First-principles data

CdGaCsCl₆ (space group No. 149)
functional: HSE06
theoretical energy band gap: 5.03 eV

InCs₂F₅ (space group No. 123)
functional: PBEsol
theoretical energy band gap: 5.09 eV

Hf₂AlKO₆ (space group No. 38)
functional: r2SCAN+rVV10
theoretical energy band gap: 3.15 eV

lithium hexafluoroplumbate(IV) (space group No. 150)
functional: HSE06
theoretical energy band gap: 5.49 eV

ScICl (space group No. 1), +1.5% biaxial strain in the (001) plane
functional: rev-vdW-DF2
theoretical energy band gap: 0.00 eV

Co₄MnTi (space group No. 216), -1.5% biaxial strain in the (001) plane
functional: PBEsol+DMFT
theoretical energy band gap: 0.00 eV

La3CuSnSe7 (space group P63), +2% biaxial strain in the (0001) plane, other dimensions held
functional: PBEsol
theoretical energy band gap: 1.24 eV

Ba2Li2STeF2 (space group P4mm)
functional: HSE06
theoretical energy band gap: 3.54 eV

AuSrAs (space group No. 187), -1.2% biaxial strain in the (0001) plane
functional: LDA
theoretical energy band gap: 0.00 eV

cubic double perovskite OsCdBa₂O₆
functional: r2SCAN
theoretical energy band gap: 0.00 eV

ordered Mg₀.₆Hg₀.₄S₀.₈Te₀.₂ (space group No. 44)
functional: PBEsol
theoretical energy band gap: 0.40 eV

Bi3ScS3Te3 (space group Pm)
functional: HSE06
theoretical energy band gap: 1.45 eV

Pt₂SnS₄Se₂ (space group No. 156), +1.5% biaxial strain in the (0001) plane
functional: r2SCANh
theoretical energy band gap: 1.15 eV

Ge2SeTe (space group Cm)
functional: rev-vdW-DF2
remark: doubtful: so small a gap may close between the k-points
theoretical energy band gap: 0.06 eV

Hf2CrMn3 (space group R-3m), +1.2% biaxial strain in the (10-10) plane
functional: PBEsol
theoretical energy band gap: 0.00 eV

MnHf₂ (space group No. 12), on the lattice of Hf2Mo
functional: r2SCAN
theoretical energy band gap: 0.00 eV